At the rVV10 level, tetragonal Nb5S2 [I4/mmm] shows a bulk modulus of 95 GPa.
According to r²SCAN, rhombohedral Al3In4P6Sb [R3m] has a bulk modulus of 71 GPa.
According to r²SCAN, cubic SnV6Sb [Pm-3] has a bulk modulus of 181 GPa.
At the HSE06 level, cubic CaLi2Ge [Fm-3m] shows a bulk modulus of 40 GPa.
At the HSE06 level, Sr2Ca3Ir2 [C2/m] shows a bulk modulus of 34 GPa.
According to PBEsol, trigonal TiNa2N2 [P-3m1] (lattice fixed to that of Cu2TiN2) (remark: doubtful: the result may have an error that comes from the set-up or the analysis) has a bulk modulus of 117 GPa.
At the PBEsol level, monoclinic PtAg7 [C2/m] shows a bulk modulus of 135 GPa.
According to PET-OMAD-S (machine-learned potential), AlGaS3 [Pmm2] has a bulk modulus of 31 GPa.